{"formula": "melt-quenched amorphous In0.51Sn0.28Si0.21O1.75", "xc": "DFT (r2SCAN)", "remark": "a learned potential made the glass", "static dielectric constant": 12.8}
{"formula": "melt-quenched amorphous hafnium yttrium silicon zirconium oxynitride (Y/(Hf+Y+Si+Zr) = 0.25, Si/(Hf+Y+Si+Zr) = 0.24, Zr/(Hf+Y+Si+Zr) = 0.18, N/(N+O) = 0.49)", "xc": "DFT (r2SCAN)", "remark": "a learned potential made the glass", "static dielectric constant": 20.5}
{"formula": "melt-quenched amorphous silicon yttrium oxynitride (Y/(Si+Y) = 0.29, N/(N+O) = 0.25)", "xc": "DFT (r2SCAN)", "remark": "a learned potential made the glass", "static dielectric constant": 8.89}
{"formula": "melt-quenched amorphous Te0.63Ge0.26Ga0.11", "xc": "DFT (r2SCAN)", "remark": "a learned potential made the glass", "static dielectric constant": 23.1}
{"formula": "melt-quenched amorphous Ta0.59Sr0.18Zr0.18Si0.05O2.11", "xc": "DFT (r2SCAN)", "remark": "a learned potential made the glass", "static dielectric constant": 17.4}
{"formula": "amorphous Ge33Se59Te8", "xc": "DFT (r2SCAN)", "remark": "a learned potential made the glass", "static dielectric constant": 9.66}
{"formula": "melt-quenched amorphous Al0.52P0.27Si0.21O1.88", "xc": "DFT (r2SCAN)", "remark": "a learned potential made the glass", "static dielectric constant": 5.21}
{"formula": "melt-quenched amorphous silicon calcium oxynitride (Ca/(Si+Ca) = 0.22, N/(N+O) = 0.25)", "xc": "DFT (r2SCAN)", "remark": "a learned potential made the glass", "static dielectric constant": 7.58}
{"formula": "amorphous La83Al17 oxide", "xc": "DFT (r2SCAN)", "remark": "a learned potential made the glass", "static dielectric constant": 23.6}
{"formula": "melt-quenched amorphous Al0.83Si0.09Hf0.08O1.58", "xc": "DFT (r2SCAN)", "remark": "a learned potential made the glass", "static dielectric constant": 9.44}
{"formula": "melt-quenched amorphous Hf0.5Lu0.28La0.22O1.75", "xc": "DFT (r2SCAN)", "remark": "a learned potential made the glass", "static dielectric constant": 18.9}
{"formula": "melt-quenched amorphous Sn0.56Mg0.21Ga0.16Zn0.07O1.64", "xc": "DFT (r2SCAN)", "remark": "a learned potential made the glass", "static dielectric constant": 13.2}
{"formula": "melt-quenched amorphous S0.4Se0.33Ge0.27", "xc": "DFT (r2SCAN)", "remark": "a learned potential made the glass", "static dielectric constant": 6.44}
{"formula": "melt-quenched amorphous In0.55Sn0.28Zn0.17Ox", "xc": "DFT (r2SCAN)", "remark": "a learned potential made the glass", "static dielectric constant": 15.2}
{"formula": "melt-quenched amorphous Se0.53Sb0.29Te0.1Ge0.08", "xc": "DFT (r2SCAN)", "remark": "a learned potential made the glass", "static dielectric constant": 22.3}
{"formula": "melt-quenched amorphous In0.78Sn0.17Ge0.05O1.61", "xc": "DFT (r2SCAN)", "remark": "a learned potential made the glass", "static dielectric constant": 15.0}
{"formula": "amorphous In61Ga32Zn7 oxide", "xc": "DFT (r2SCAN)", "remark": "a learned potential made the glass", "static dielectric constant": 14.3}
{"formula": "melt-quenched amorphous In0.83Sn0.12Si0.05O1.58", "xc": "DFT (r2SCAN)", "remark": "a learned potential made the glass", "static dielectric constant": 17.0}
{"formula": "melt-quenched amorphous In0.44Zn0.31Sn0.25Ox", "xc": "DFT (r2SCAN)", "remark": "a learned potential made the glass", "static dielectric constant": 15.3}
{"formula": "melt-quenched amorphous silicon aluminum calcium oxynitride (Al/(Si+Al+Ca) = 0.31, Ca/(Si+Al+Ca) = 0.05, N/(N+O) = 0.12)", "xc": "DFT (r2SCAN)", "remark": "a learned potential made the glass", "static dielectric constant": 6.68}
{"formula": "amorphous Ge50Se30S20", "xc": "DFT (r2SCAN)", "remark": "a learned potential made the glass", "static dielectric constant": 22.2}
{"formula": "melt-quenched amorphous silicon calcium oxynitride (Ca/(Si+Ca) = 0.31, N/(N+O) = 0.58)", "xc": "DFT (r2SCAN)", "remark": "a learned potential made the glass", "static dielectric constant": 9.61}
{"formula": "amorphous Hf50Al30Ba20 oxide", "xc": "DFT (r2SCAN)", "remark": "a learned potential made the glass", "static dielectric constant": 14.7}
{"formula": "amorphous Sn77Zr23 oxide", "xc": "DFT (r2SCAN)", "remark": "a learned potential made the glass", "static dielectric constant": 16.4}